{"formula": "triclinic C10H10Br2CdN6O2", "sg": "#2", "case": "with the lattice vectors of C10H10Cl2CdN6O2", "xc": "rVV10", "calculated energy gap [eV]": 1.9}
{"formula": "monoclinic Ti-Nb compound TiNb4", "sg": "#12", "case": "uniaxially strained by +0.8% along [100]", "xc": "HSE06 hybrid DFT", "calculated energy gap [eV]": 0.0}
{"formula": "orthorhombic TlOCl", "sg": "#59", "xc": "r2SCAN meta-GGA", "calculated energy gap [eV]": 1.1}
{"formula": "monoclinic C8H4N2", "sg": "#14", "case": "at 0.5 GPa", "xc": "TM", "calculated energy gap [eV]": 3.4}
{"formula": "orthorhombic SO2", "sg": "#41", "case": "at 1.5 GPa", "xc": "r2SCAN+D3(BJ)", "calculated energy gap [eV]": 2.6}
{"formula": "orthorhombic CO2", "sg": "#60", "case": "at 1.5 GPa", "xc": "r2SCAN-L", "calculated energy gap [eV]": 6.9}
{"formula": "rhombohedral barium iridium oxide (Ba4IrO6)", "sg": "#167", "xc": "r2SCAN meta-GGA", "calculated energy gap [eV]": 0.0}
{"formula": "rhombohedral WTi2Si2C5", "sg": "#160", "case": "at 2.5 GPa", "xc": "GGA-PBEsol", "calculated energy gap [eV]": 0.0}
{"formula": "GaInO3", "sg": "P2/m", "xc": "WC", "calculated energy gap [eV]": 0.6, "experiment": "GaInO3 (β-Ga2O3 type, C2/m): band gap 3.3 eV (approximate)"}
{"formula": "monoclinic PbGe2Si3N8", "sg": "#6", "xc": "HSE06@PBE", "calculated energy gap [eV]": 2.8}
{"formula": "cubic copper oxide (Cu2O)", "sg": "#227", "xc": "HSE06 hybrid DFT", "calculated energy gap [eV]": 2.6, "experiment": "Cu2O (phase not stated): band gap 2.1 eV (low temperature, from exciton series, optical absorption)"}
{"formula": "monoclinic BaCaGeS4", "sg": "#11", "xc": "HSE06 hybrid DFT", "calculated energy gap [eV]": 3.5}
{"formula": "monoclinic Rb2SrCaAsP", "sg": "#6", "case": "uniaxial ε_[100] = +3%, ε⊥ = 0", "xc": "HSE06 hybrid DFT", "calculated energy gap [eV]": 1.8}
{"formula": "orthorhombic LaMn2Si2N", "sg": "#65", "xc": "r2SCAN-L", "calculated energy gap [eV]": 0.0}
{"formula": "trigonal Ru-Pt-Ni compound Ru3PtNi2", "sg": "#156", "xc": "r2SCAN meta-GGA", "calculated energy gap [eV]": 0.0}
{"formula": "rhombohedral chromium fluoride (CrF6)", "sg": "#148", "xc": "HSE06 hybrid DFT", "calculated energy gap [eV]": 3.2}
{"formula": "triclinic C6H7FO3", "sg": "#1", "xc": "HSE06+D3", "calculated energy gap [eV]": 6.8}
{"formula": "tetragonal Rh-In compound RhIn3", "sg": "#136", "xc": "MS-B86bl", "calculated energy gap [eV]": 0.0}
{"formula": "monoclinic calcium thallium iodide (CaTl2I4)", "sg": "#12", "xc": "HSEsol", "calculated energy gap [eV]": 3.6}
{"formula": "monoclinic Al2Te2ClBr", "sg": "#8", "xc": "revM06", "calculated energy gap [eV]": 4.4}
{"formula": "C2N2S3", "sg": "Pnma", "xc": "HSE06+D3(BJ)", "calculated energy gap [eV]": 3.6}
{"formula": "MoWO6", "sg": "P4mm", "case": "-2.4% uniaxial strain along [110], other dimensions held", "xc": "HSE06@PBE", "calculated energy gap [eV]": 1.5}
{"formula": "monoclinic silver gold indium antimonide (Ag2Au6InSb)", "sg": "#5", "xc": "HISS", "calculated energy gap [eV]": 0.0}
{"formula": "tetragonal strontium zirconium gold antimonide (Sr2ZrAu3Sb4)", "sg": "#115", "case": "with the lattice vectors of Sr2ZrPd3Sb4", "xc": "HISS", "calculated energy gap [eV]": 0.0}